DFT results

Task: estimate the r²SCAN result for Cr2Ta2C3 in C2/m.
Answer: minimum first-shell coordination distance d_min of Cr 1.953 Å and longest Cr bond length in the first coordination shell 1.973 Å